According to DFT (LDA), orthorhombic NiCu3 (Pmmm) has a density of states within about 0.2 eV of the Fermi energy of 0.494 states/eV per atom and a mean Fermi velocity ⟨vF⟩ of 4.990 10⁵ m/s.

At the DFT-r2SCAN level, hexagonal MoRu7 (P-6m2) shows a density of states within about 0.2 eV of the Fermi energy of 0.845 states/eV per atom.

At the DFT-PBEsol level, NbRhPtPd (I-4m2) shows a density of states within about 0.2 eV of the Fermi energy of 0.663 states/eV per atom, a mean Fermi velocity ⟨vF⟩ of 3.595 10⁵ m/s, a GH of 115.6 GPa, a modulus of elasticity (Hill average) of 302.5 GPa, a single-crystal elastic constant C11 of 353.9 GPa and a single-crystal elastic constant C12 of 217.2 GPa.

At the DFT (LDA) level, tetragonal YZn2Ge (P4/mmm) (+2.4% equibiaxial strain in (001), other strain components zero) shows a density of states within about 0.2 eV of the Fermi energy of 0.287 states/eV per atom, a mean Fermi velocity ⟨vF⟩ of 8.924 10⁵ m/s, a strain energy per atom of 15.61 meV per atom and an average in-plane normal stress (+ tensile, − compressive) of 5.569 GPa.

According to r2SCAN+D3(BJ)-ATM, tetragonal P2O2Te (I4/mmm) has a density of states within about 0.2 eV of the Fermi energy of 0.230 states/eV per atom.

At the DFT-HSE06 level, orthorhombic V3B4 (Immm) shows a density of states within about 0.2 eV of the Fermi energy of 0.291 states/eV per atom.

According to LDA+SOC, tetragonal LaRu2SiAs (I4mm) ((001) biaxial strain, ε = -0.5%) has a density of states within about 0.2 eV of the Fermi energy of 0.471 states/eV per atom.

According to DFT (LDA), tetragonal TaCu3Zn2 (P4/mmm) has a density of states within about 0.2 eV of the Fermi energy of 0.410 states/eV per atom.

According to DFT-HSE06, tetragonal FePdNi (I4mm) has a density of states within about 0.2 eV of the Fermi energy of 0.499 states/eV per atom, a spin polarization near the Fermi level of -58.11 %, a single-crystal elastic constant C11 of 58.62 GPa, a single-crystal elastic constant C12 of 161.2 GPa, a single-crystal elastic constant C13 of 114.4 GPa and a single-crystal elastic constant C33 of 197.2 GPa.

At the DFT-HSE06 level, cubic TaNiSi (F-43m) (under 20 GPa) shows a density of states within about 0.2 eV of the Fermi energy of 0.488 states/eV per atom and a mean Fermi velocity ⟨vF⟩ of 5.316 10⁵ m/s.

At the HISS+SOC level, tetragonal Sc2Al (I4/mmm) shows a density of states within about 0.2 eV of the Fermi energy of 0.643 states/eV per atom and a mean Fermi velocity ⟨vF⟩ of 4.383 10⁵ m/s.

According to optB86b-vdW, rhombohedral Mg3Pt3Ge (R-3m) (same cell size and shape as Mg3Rh3Ge) has a density of states within about 0.2 eV of the Fermi energy of 0.391 states/eV per atom.

At the DFT-PBEsol level, tetragonal BaCuAlSi2 (I-4m2) (ε_[001] = +1.6%, uniaxial) shows a density of states within about 0.2 eV of the Fermi energy of 0.267 states/eV per atom, a strain energy per atom of 1.607 meV per atom and a stress along the uniaxial loading direction (positive for tension) of 1.514 GPa.

According to DFT-HSE06, cubic La2Rh6BC (Fm-3m) (same cell size and shape as Sm2Rh6BC) has a density of states within about 0.2 eV of the Fermi energy of 0.278 states/eV per atom.

According to MS-B86bl, cubic Ti6PtAu (Pm-3) has a density of states within about 0.2 eV of the Fermi energy of 1.096 states/eV per atom.

At the PBEsol+SOC level, tetragonal Ti4NbCu3 (P4/mmm) shows a density of states within about 0.2 eV of the Fermi energy of 1.129 states/eV per atom, a maximum spin magnetic moment on a single atom of 0.641 μB and a magnitude of the largest atomic orbital magnetic moment of 0.005 μB.